First-principles data

* Ga6P2As3Sb (Cm): HSE06 volume per atom 22.9 Å^3/atom